Calculations on ordered In₀.₆Ga₀.₄Sb [I4̄m2] with DFT-r2SCAN yield a lowest q = 0 optical phonon frequency ν_opt (minus sign if imaginary) of 36.58 1/cm, a lattice thermal conductivity at room temperature, averaged over x, y and z of 11.55 W/m-K, a lattice thermal conductivity perpendicular to the c axis at room temperature of 13.01 W/m-K and a κl,avg (300 K, no isotope scattering) of 11.65 W/m-K. With r2SCAN+D3(BJ), we obtain for W₂S [P4/nmm] a lowest q = 0 optical phonon frequency ν_opt (minus sign if imaginary) of 67.05 1/cm. Calculations on K₂Cd₂OSe₂ [C2/m] ((010) biaxial strain, ε = +3%) with DFT-PBEsol yield a lowest q = 0 optical phonon frequency ν_opt (minus sign if imaginary) of 57.84 1/cm. With SevenNet-0 (machine-learned potential), we obtain for Sn2Si3Ge3 [Pm] (+1% uniaxial strain along [001]) a lowest q = 0 optical phonon frequency ν_opt (minus sign if imaginary) of 51.66 1/cm. Calculations on Si₇C [Pmm2] (in the Ge₇C lattice) with GFN1-xTB (tight binding) yield a lowest q = 0 optical phonon frequency ν_opt (minus sign if imaginary) of -158.5 1/cm. Calculations on AuGeAs₂ [C2/m] (external pressure of 5 GPa) with DFT-HSE06 yield a lowest q = 0 optical phonon frequency ν_opt (minus sign if imaginary) of 39.48 1/cm. Calculations on Hf5Se [C2/m] (on the lattice of Hf5Te) with MACE-MPA-0 (machine-learned potential) (remark: doubtful: it relaxed to a cell whose proportions differ from the given one's by over 8%) yield a lowest q = 0 optical phonon frequency ν_opt (minus sign if imaginary) of -45.45 1/cm. Calculations on TaVIr₂ [I4̄m2] with DFT-PBEsol yield a lowest q = 0 optical phonon frequency ν_opt (minus sign if imaginary) of 113.1 1/cm. Calculations on Zn2SnSiAs4 [I-42m] (+1.6% biaxial strain in the (001) plane) with PET-OMAD-S (machine-learned potential) yield a lowest q = 0 optical phonon frequency ν_opt (minus sign if imaginary) of 67.60 1/cm. With PBEsol+D3(BJ), we obtain for gamma-nitrogen (N) (external pressure of 1 GPa) a lowest q = 0 optical phonon frequency ν_opt (minus sign if imaginary) of 46.91 1/cm. Calculations on 2H-niobium diselenide (+3% [11̄00]/[0001] shear strain) with HSE06+D3(BJ) yield a lowest q = 0 optical phonon frequency ν_opt (minus sign if imaginary) of 20.84 1/cm. With DFT-PBEsol, we obtain for In2S3 [C2/m] (+1% biaxial strain in the (001) plane) a lowest q = 0 optical phonon frequency ν_opt (minus sign if imaginary) of 40.78 1/cm.